DFT results

Within ωB97M-V/SMD//B3LYP-D4 with no outer waters, [Ni(CHN4)(H2O)5]⁺ dissolved in water (octahedral, triplet, ligand bound by 1 ring N; ligand, in any protonation state: tetrazolate) is found to have a highest occupied MO energy of -10.288 eV, an energy of the lowest unoccupied molecular orbital (which may be diffuse) of 0.518 eV, a continuum solvation energy of -351.5 kJ mol⁻¹ and a μ (center-of-mass origin) of 11.73 D.
Within ωB97M-V/SMD//B3LYP-D4 with no outer waters, aqueous [PbCl(OH)(H2O)2] (seesaw, singlet) is found to have a highest occupied MO energy of -9.327 eV, an energy of the lowest unoccupied molecular orbital (which may be diffuse) of 0.708 eV, a continuum solvation energy of -154.9 kJ mol⁻¹ and a net dipole moment of 10.52 D.
Within ωB97M-V/SMD//B3LYP-D4 with no outer waters, aqueous [TiO(OH)3]⁻ (tetrahedral, singlet) is found to have a highest occupied MO energy of -10.470 eV, an energy of the lowest unoccupied molecular orbital (which may be diffuse) of 0.800 eV, a continuum solvation energy of -296.0 kJ mol⁻¹ and a μ (center-of-mass origin) of 0.52 D.
the aqueous [Ta(C2H3O2)(OH)5]⁻ ion (octahedral, singlet, ligand bound by 1 carboxyl O; ligand, in any protonation state: acetate) was studied in ωB97M-V/SMD//B3LYP-D4 with no outer waters, where its highest occupied MO energy equals -10.180 eV, its energy of the lowest unoccupied molecular orbital (which may be diffuse) equals 0.841 eV, its continuum solvation energy equals -284.8 kJ mol⁻¹ and its μ (center-of-mass origin) equals 7.38 D.
[TeO2(OH)2]²⁻(aq) (see-saw coordination, S = 0 state) was studied in ωB97M-V/SMD//B3LYP-D4 with no outer waters, where its highest occupied MO energy equals -8.732 eV, its energy of the lowest unoccupied molecular orbital (which may be diffuse) equals 1.014 eV, its continuum solvation energy equals -965.6 kJ mol⁻¹ and its μ (center-of-mass origin) equals 5.02 D.
[Ni(C6H8N3O2)(H2O)3]⁺ dissolved in water (octahedral, triplet, ligand bound by 1 amine N, 1 carboxyl O and 1 ring N, protonated at ring N; ligand, in any protonation state: L-histidinate) was studied in ωB97M-V/SMD//B3LYP-D4 with no outer waters, where its highest occupied MO energy equals -8.951 eV, its energy of the lowest unoccupied molecular orbital (which may be diffuse) equals 0.606 eV, its continuum solvation energy equals -363.9 kJ mol⁻¹ and its μ (center-of-mass origin) equals 15.88 D.
Within ωB97M-V/SMD//B3LYP-D4 with no outer waters, the aqueous [Ga(C3H4N2)2(H2O)4]³⁺ ion (octahedral, singlet, ligand bound by 2 ring N, protonated at ring N ×2; ligand, in any protonation state: pyrazole) is found to have a highest occupied MO energy of -10.292 eV, an energy of the lowest unoccupied molecular orbital (which may be diffuse) of 0.237 eV, a continuum solvation energy of -1709.6 kJ mol⁻¹ and a μ (center-of-mass origin) of 15.00 D.
Within ωB97M-V/SMD//B3LYP-D4 with no outer waters, aqueous C3H6O3 (singlet, protonated at alcohol O and carboxyl O; ligand, in any protonation state: L-lactate) is found to have a highest occupied MO energy of -10.341 eV, an energy of the lowest unoccupied molecular orbital (which may be diffuse) of 0.957 eV, a continuum solvation energy of -52.0 kJ mol⁻¹ and a net dipole moment of 5.71 D.
the aqueous [Al(C2H5O7P2)(OH)(H2O)3]⁻ ion (octahedral, singlet, ligand bound by 2 phosphoryl O, protonated at alcohol O and phosphoryl O; ligand, in any protonation state: 1-hydroxyethane-1,1-diphosphonate) was studied in ωB97M-V/SMD//B3LYP-D4 with no outer waters, where its highest occupied MO energy equals -9.633 eV, its energy of the lowest unoccupied molecular orbital (which may be diffuse) equals 0.579 eV, its continuum solvation energy equals -489.6 kJ mol⁻¹ and its μ (center-of-mass origin) equals 24.56 D.
[Cd(OH)4]²⁻(aq) (singlet tetrahedral complex) was studied in ωB97M-V/SMD//B3LYP-D4 with no outer waters (remark: a structure keeps a stray imaginary mode), where its highest occupied MO energy equals -9.198 eV, its energy of the lowest unoccupied molecular orbital (which may be diffuse) equals 0.818 eV, its continuum solvation energy equals -928.5 kJ mol⁻¹ and its μ (center-of-mass origin) equals 5.36 D.
Within ωB97M-V/SMD//B3LYP-D4 with no outer waters, [NbOF5]²⁻(aq) (oct., spin mult. 1) is found to have a highest occupied MO energy of -10.893 eV, an energy of the lowest unoccupied molecular orbital (which may be diffuse) of 1.000 eV, a continuum solvation energy of -839.0 kJ mol⁻¹ and a μ (center-of-mass origin) of 0.58 D.
Within ωB97M-V/SMD//B3LYP-D4 with no outer waters, [MoO2(C6H5O7)(OH)]²⁻(aq) (distorted octahedral, singlet, ligand bound by 1 alcohol O and 2 carboxyl O, protonated at carboxyl O; ligand, in any protonation state: citrate) is found to have a highest occupied MO energy of -9.805 eV, an energy of the lowest unoccupied molecular orbital (which may be diffuse) of 0.513 eV, a continuum solvation energy of -704.0 kJ mol⁻¹ and a μ (center-of-mass origin) of 3.68 D.
Within ωB97M-V/SMD//B3LYP-D4 with no outer waters, the aqueous [CrO2F3]⁻ ion (triangular bipyramid, multiplicity 1) is found to have a highest occupied MO energy of -11.878 eV, an energy of the lowest unoccupied molecular orbital (which may be diffuse) of -1.862 eV, a continuum solvation energy of -221.3 kJ mol⁻¹ and a μ (center-of-mass origin) of 1.71 D.
Within ωB97M-V/SMD//B3LYP-D4 with no outer waters, the aqueous [Ni(NO3)2(H2O)4] complex (octahedral, triplet, ligand bound by 2 O; ligand, in any protonation state: nitrate) is found to have a highest occupied MO energy of -10.284 eV, an energy of the lowest unoccupied molecular orbital (which may be diffuse) of 0.576 eV, a continuum solvation energy of -187.0 kJ mol⁻¹ and a net dipole moment of 17.97 D.
the aqueous [Zn(H3SiO4)(OH)(H2O)4] complex (octahedral, singlet, ligand bound by 1 O, protonated at O ×3; ligand, in any protonation state: silicate) was studied in ωB97M-V/SMD//B3LYP-D4 with no outer waters, where its highest occupied MO energy equals -9.976 eV, its energy of the lowest unoccupied molecular orbital (which may be diffuse) equals 0.443 eV, its continuum solvation energy equals -202.4 kJ mol⁻¹ and its net dipole moment equals 11.97 D.
the aqueous [AsCl(OH)2] complex (trigonal pyramidal, spin multiplicity 1) was studied in ωB97M-V/SMD//B3LYP-D4 with no outer waters, where its highest occupied MO energy equals -10.380 eV, its energy of the lowest unoccupied molecular orbital (which may be diffuse) equals 0.858 eV, its continuum solvation energy equals -65.9 kJ mol⁻¹ and its net dipole moment equals 3.03 D.
[VOF(H2O)4]⁺ dissolved in water (distorted octahedral, S = 1/2) was studied in ωB97M-V/SMD//B3LYP-D4 with no outer waters, where its highest occupied MO energy equals -10.184 eV, its energy of the lowest unoccupied molecular orbital (which may be diffuse) equals 0.200 eV, its continuum solvation energy equals -392.1 kJ mol⁻¹ and its μ (center-of-mass origin) equals 13.73 D.
the aqueous [CrF2(OH)2(H2O)2]⁻ ion (octahedral, S = 3/2) was studied in ωB97M-V/SMD//B3LYP-D4 with no outer waters, where its highest occupied MO energy equals -9.042 eV, its energy of the lowest unoccupied molecular orbital (which may be diffuse) equals 0.734 eV, its continuum solvation energy equals -383.1 kJ mol⁻¹ and its μ (center-of-mass origin) equals 8.53 D.
[Zn(CH3O3S)(H2O)5]⁺ dissolved in water (octahedral, singlet, ligand bound by 1 sulfuryl O; ligand, in any protonation state: methanesulfonate) was studied in ωB97M-V/SMD//B3LYP-D4 with no outer waters, where its highest occupied MO energy equals -10.612 eV, its energy of the lowest unoccupied molecular orbital (which may be diffuse) equals 0.390 eV, its continuum solvation energy equals -373.4 kJ mol⁻¹ and its μ (center-of-mass origin) equals 14.86 D.
[Cu(HSO4)(H2O)5]⁺ dissolved in water (octahedral, doublet, ligand bound by 1 sulfuryl O, protonated at sulfuryl O; ligand, in any protonation state: sulfate) was studied in ωB97M-V/SMD//B3LYP-D4 with no outer waters, where its highest occupied MO energy equals -10.893 eV, its energy of the lowest unoccupied molecular orbital (which may be diffuse) equals -1.127 eV, its continuum solvation energy equals -478.4 kJ mol⁻¹ and its μ (center-of-mass origin) equals 25.00 D.
the aqueous [Ni(C4H2O4)(H2O)5] complex (octahedral, triplet, ligand bound by 1 carboxyl O; ligand, in any protonation state: maleate) was studied in ωB97M-V/SMD//B3LYP-D4 with no outer waters, where its highest occupied MO energy equals -9.555 eV, its energy of the lowest unoccupied molecular orbital (which may be diffuse) equals 0.604 eV, its continuum solvation energy equals -214.7 kJ mol⁻¹ and its net dipole moment equals 17.20 D.
aqueous HF (singlet) was studied in ωB97M-V/SMD//B3LYP-D4 with no outer waters, where its highest occupied MO energy equals -14.327 eV, its energy of the lowest unoccupied molecular orbital (which may be diffuse) equals 2.126 eV, its continuum solvation energy equals -17.9 kJ mol⁻¹ and its net dipole moment equals 2.17 D.
[Al(C5H9NO2)(OH)(H2O)4]²⁺(aq) (octahedral, singlet, ligand bound by 1 carboxyl O, protonated at amine N; ligand, in any protonation state: L-prolinate) was studied in ωB97M-V/SMD//B3LYP-D4 with no outer waters, where its highest occupied MO energy equals -10.788 eV, its energy of the lowest unoccupied molecular orbital (which may be diffuse) equals 0.382 eV, its continuum solvation energy equals -862.7 kJ mol⁻¹ and its μ (center-of-mass origin) equals 11.56 D.
[Ni(C4H13N3)(H2O)3]²⁺(aq) (octahedral, triplet, ligand bound by 3 amine N; ligand, in any protonation state: diethylenetriamine) was studied in ωB97M-V/SMD//B3LYP-D4 with no outer waters, where its highest occupied MO energy equals -9.515 eV, its energy of the lowest unoccupied molecular orbital (which may be diffuse) equals 0.566 eV, its continuum solvation energy equals -808.6 kJ mol⁻¹ and its μ (center-of-mass origin) equals 1.90 D.
Within ωB97M-V/SMD//B3LYP-D4 with no outer waters, aqueous [SnF(OH)(H2O)2] (seesaw, singlet) is found to have a highest occupied MO energy of -9.138 eV, an energy of the lowest unoccupied molecular orbital (which may be diffuse) of 0.808 eV, a continuum solvation energy of -121.7 kJ mol⁻¹ and a net dipole moment of 8.21 D.
Within ωB97M-V/SMD//B3LYP-D4 with no outer waters, [Cr(C3H2O4)(H2O)4]⁺ dissolved in water (octahedral, quartet, ligand bound by 2 carboxyl O; ligand, in any protonation state: malonate) is found to have a highest occupied MO energy of -10.242 eV, an energy of the lowest unoccupied molecular orbital (which may be diffuse) of 0.151 eV, a continuum solvation energy of -495.0 kJ mol⁻¹ and a μ (center-of-mass origin) of 21.82 D.
Within ωB97M-V/SMD//B3LYP-D4 with no outer waters, [Bi(HO2)2(H2O)4]⁺ dissolved in water (roughly octahedral, singlet, ligand bound by 2 O, protonated at O ×2; ligand, in any protonation state: peroxide) is found to have a highest occupied MO energy of -9.701 eV, an energy of the lowest unoccupied molecular orbital (which may be diffuse) of 0.492 eV, a continuum solvation energy of -393.7 kJ mol⁻¹ and a μ (center-of-mass origin) of 12.13 D.
the aqueous [SnCl3(OH)2(H2O)]⁻ ion (oct., spin mult. 1) was studied in ωB97M-V/SMD//B3LYP-D4 with no outer waters, where its highest occupied MO energy equals -10.240 eV, its energy of the lowest unoccupied molecular orbital (which may be diffuse) equals -0.028 eV, its continuum solvation energy equals -263.6 kJ mol⁻¹ and its μ (center-of-mass origin) equals 7.49 D.
[Co(NO3)(H2O)5]²⁺(aq) (octahedral, singlet, ligand bound by 1 O; ligand, in any protonation state: nitrate) was studied in ωB97M-V/SMD//B3LYP-D4 with no outer waters, where its highest occupied MO energy equals -11.414 eV, its energy of the lowest unoccupied molecular orbital (which may be diffuse) equals -1.457 eV, its continuum solvation energy equals -1039.5 kJ mol⁻¹ and its μ (center-of-mass origin) equals 18.71 D.
Within ωB97M-V/SMD//B3LYP-D4 with no outer waters, the aqueous [Ti(OH)4(H2O)]⁻ ion (trigonal bipyramidal, doublet) is found to have a highest occupied MO energy of -6.659 eV, an energy of the lowest unoccupied molecular orbital (which may be diffuse) of 0.716 eV, a continuum solvation energy of -351.7 kJ mol⁻¹ and a μ (center-of-mass origin) of 7.02 D.
aqueous C6H6O (singlet; ligand, in any protonation state: phenolate) was studied in ωB97M-V/SMD//B3LYP-D4 with no outer waters, where its highest occupied MO energy equals -8.625 eV, its energy of the lowest unoccupied molecular orbital (which may be diffuse) equals 1.173 eV, its continuum solvation energy equals -23.2 kJ mol⁻¹ and its net dipole moment equals 1.96 D.
Within ωB97M-V/SMD//B3LYP-D4 with no outer waters, the aqueous [Ni(C2H5O7P2)(H2O)4]⁻ ion (octahedral, triplet, ligand bound by 2 phosphoryl O, protonated at alcohol O and phosphoryl O; ligand, in any protonation state: 1-hydroxyethane-1,1-diphosphonate) is found to have a highest occupied MO energy of -9.275 eV, an energy of the lowest unoccupied molecular orbital (which may be diffuse) of 0.644 eV, a continuum solvation energy of -464.0 kJ mol⁻¹ and a μ (center-of-mass origin) of 21.34 D.